Calculated properties

amorphous Si3N4 surface with 4.3 NH2 nm⁻² and 4.3 NH nm⁻², reaction [C2H3O2]* + RuCp2 → C5H5* + [C2H3O2]Ru(C5H5) (RuCp2 = bis(cyclopentadienyl)ruthenium) at a full inhibitor layer of acetic acid (bound by AcOH + NH2* → C2H3O2* + NH3; 4.3 per nm²), less one molecule per cell,, 1.16 nm² supercell, gas pressure 10 Pa
functional: transition-state theory on ωB97M-V//r2SCAN+rVV10
remark: not checked against measurements; from a constrained structure, not a true saddle; its edge-sharing tetrahedra may be unusually reactive; one patch of a glass that a learned potential made; the slab has a lower form; with estimated vibrations
log10 of the rate constant of the reaction from the adsorbed state in s⁻¹ (250 °C): -36.4

amorphous WO3 with 4.1 OH per nm² (a model of tungsten's native oxide), reaction O-H* + Ru(tmm)(CO)3 → O-Ru(CO)3(tmm·H)* (Ru(tmm)(CO)3 = tricarbonyl(trimethylenemethane)ruthenium) at a full inhibitor layer of acetic acid (bound by AcOH + OH* → C2H3O2* + H2O; 3.4 per nm²), 1.46 nm² cell, gas at 10 Pa
functional: transition-state theory on HSE06-D3(BJ)//r2SCAN+rVV10
remark: not checked against measurements; an unconfirmed saddle; one patch of a glass that a learned potential made; with estimated vibrations
log10 of the rate constant of the reaction from the adsorbed state in s⁻¹ (250 °C): -1.5

clean (100) surface of TiN, reaction [C4H9S]* + MoO2Br2 → Br* + [C4H9S]MoO2Br at a full inhibitor layer of butanethiol (bound by BuSH → C4H9S* + ½ H2; 5.6 per nm²), 1.78 nm² supercell, gas pressure 10 Pa
functional: transition-state theory on rev-vdW-DF2//r2SCAN+rVV10
remark: not checked against measurements; from a constrained structure, not a true saddle; the reference layer relaxed to a lower form; the top may be a constrained point on the way into the layer; with estimated vibrations
log10 of the rate constant of the reaction from the adsorbed state in s⁻¹ (400 °C): -3.0

amorphous SiO2 with 4.1×10¹⁴ OH/cm², reaction Ru(dmbd)(CO)3 → Ru(dmbd)(CO)2* + CO (Ru(dmbd)(CO)3 = tricarbonyl(2,3-dimethylbutadiene)ruthenium) at a full inhibitor layer of trimethoxy(propyl)silane (bound by Si(nPr)(OMe)3 + H* → SiC5H13O2* + CH4O; 2.8 per nm²), 1.45 nm² supercell, gas pressure 10 Pa
functional: transition-state theory on rev-vdW-DF2//r2SCAN+rVV10
remark: not checked against measurements; from a constrained structure, not a true saddle; one patch of a glass that a learned potential made; the slab has a lower form; with estimated vibrations
log10 of the rate constant of the reaction from the adsorbed state in s⁻¹ (250 °C): -38.9

amorphous Al2O3 with 7.2×10¹⁴ OH/cm², reaction MoCp2H2 → MoH(C5H5)2* + H* (MoCp2H2 = bis(cyclopentadienyl)dihydridomolybdenum), 1.11 nm² supercell, gas pressure 10 Pa
functional: transition-state theory on rev-vdW-DF2//r2SCAN+rVV10
remark: this method missed its lab check on sticking probabilities; one patch of a glass that a learned potential made; the slab has a lower form; with estimated vibrations
log10 of the rate constant of the reaction from the adsorbed state in s⁻¹ (250 °C): -5.7

bare Co(0001) slab, reaction [C6H5N]H* + Ru(EtCp)2 → [C6H5N]Ru(EtCp)* + EtCpH (Ru(EtCp)2 = bis(ethylcyclopentadienyl)ruthenium) at a full inhibitor layer of aniline (bound by aniline → C6H6N* + ½ H2; 2.0 per nm²), 1.47 nm² supercell, gas pressure 10 Pa
functional: transition-state theory on optB88-vdW//r2SCAN+rVV10
remark: not checked against measurements; with estimated vibrations
log10 of the rate constant of the reaction from the adsorbed state in s⁻¹ (250 °C): -9.7

bare W(110) slab, reaction OctPO3H2 → C8H18O3P* + H* (by C-H scission; OctPO3H2 = octylphosphonic acid), 1.48 nm² supercell, gas pressure 10 Pa
functional: transition-state theory on rev-vdW-DF2//r2SCAN+rVV10
remark: this method missed its lab check on sticking probabilities; crowded by its periodic images; with estimated vibrations
log10 of the rate constant of the reaction from the adsorbed state in s⁻¹ (250 °C): 6.7

Si(110) slab with one H adsorbed on each Si atom of the top layer, reaction Si-H* + PH2(tBu) → Si-PH2* + isobutane (PH2(tBu) = (tert-butyl)phosphine), 1.25 nm² supercell, gas pressure 10 Pa
functional: transition-state theory on optB88-vdW//r2SCAN+rVV10
remark: r2SCAN+rVV10 missed its lab check on sticking probabilities; from a constrained structure, not a true saddle; with estimated vibrations
log10 of the rate constant of the reaction from the adsorbed state in s⁻¹ (250 °C): -20.3

amorphous HfO2 with 6.7×10¹⁴ OH/cm², reaction [CHO2]* + HfCl4 → Cl* + [CHO2]HfCl3* at a full inhibitor layer of HCOOH (bound by HCOOH + OH* → CHO2* + H2O; 6.7 per nm²), less one molecule per cell,, 1.19 nm² supercell, gas pressure 10 Pa
functional: transition-state theory on optB88-vdW//r2SCAN+rVV10
remark: not checked against measurements; from a constrained structure, not a true saddle; one patch of a glass that a learned potential made; with estimated vibrations
log10 of the rate constant of the reaction from the adsorbed state in s⁻¹ (250 °C): 9.7

bare Cu(111), reaction Ta(NMe2)5 → Ta(NMe2)4* + NMe2* (Ta(NMe2)5 = pentakis(dimethylamido)tantalum) at a full inhibitor layer of acetylacetone (enol) (bound by Hacac → C5H7O2* + ½ H2; 2.7 per nm²), less one molecule per cell,, 1.48 nm² cell, gas at 10 Pa
functional: transition-state theory on optB88-vdW//r2SCAN+rVV10
remark: not checked against measurements; an unconfirmed saddle; the inhibitors move aside, over an unknown barrier; with estimated vibrations
log10 of the rate constant of the reaction from the adsorbed state in s⁻¹ (250 °C): -2.0

bare Mo(110) slab, reaction MoCl5 → MoCl4* + Cl* at a full inhibitor layer of acetylacetone (enol) (bound by Hacac → C5H7O2* + ½ H2; 3.3 per nm²), 1.54 nm² supercell, gas pressure 10 Pa
functional: transition-state theory on optB88-vdW//r2SCAN+rVV10
remark: not checked against measurements; each molecule is taken to wait as the bound ion; from a constrained structure, not a true saddle; the adsorbed precursor is ionized, so this holds only at about one per cell; the top may be a constrained point on the way into the layer; with estimated vibrations
log10 of the rate constant of the reaction from the adsorbed state in s⁻¹ (400 °C): 3.5

amorphous Ta2O5 with 4.7×10¹⁴ OH/cm², reaction AcOH → OAc* + H* (by O-H scission; AcOH = acetic acid), 1.27 nm² supercell, gas pressure 10 Pa
functional: transition-state theory on HSE06-D3(BJ)//r2SCAN+rVV10
remark: r2SCAN+rVV10 missed its lab check on sticking probabilities; one patch of a glass that a learned potential made; the slab has a lower form; with estimated vibrations
log10 of the rate constant of the reaction from the adsorbed state in s⁻¹ (250 °C): 8.4

bare Ru(0001) slab, reaction Ru(tmm)(CO)3 → Ru(tmm)(CO)2* + CO* (Ru(tmm)(CO)3 = tricarbonyl(trimethylenemethane)ruthenium) at a full inhibitor layer of 1,2,4-triazole (bound by triazole → C2H3N3*; 3.8 per nm²), less one molecule per cell,, 1.57 nm² supercell, gas pressure 10 Pa
functional: transition-state theory on optB88-vdW//r2SCAN+rVV10
remark: not checked against measurements; from a constrained structure, not a true saddle; the inhibitors move aside, over an unknown barrier; the top may be a constrained point on the way into the layer; with estimated vibrations
log10 of the rate constant of the reaction from the adsorbed state in s⁻¹ (250 °C): 9.9

hydroxylated monoclinic ZrO2(-111), with 4.5 bridging OH per nm², carrying the product of O-H* + MoO2Cl2 → O-MoO2Cl* + HCl, reaction MoO2Cl* + H2 → MoHOCl(OH)*, 1.33 nm² cell, gas at 10 Pa
functional: transition-state theory on HSE06-D3(BJ)//r2SCAN+rVV10
remark: not checked against measurements; the precursor's own reaction is doubtful; with estimated vibrations
log10 of the rate constant of the reaction from the adsorbed state in s⁻¹ (250 °C): -4.5

clean C54-TiSi2(001), reaction MoO2Cl2 → MoO2Cl2* (between the inhibitors) at a full inhibitor layer of pyridine (bound by pyridine → C5H4N* + H*; 3.8 per nm²), 1.57 nm² supercell, gas pressure 10 Pa
functional: transition-state theory on optB88-vdW//r2SCAN+rVV10
remark: not checked against measurements; a lower path may exist; from a constrained structure, not a true saddle; the adsorbed precursor is ionized, so this holds only at about one per cell; the slab has a lower form; the top may be a constrained point on the way into the layer; with estimated vibrations
log10 of the rate constant of the reaction from the adsorbed state in s⁻¹ (400 °C): 9.7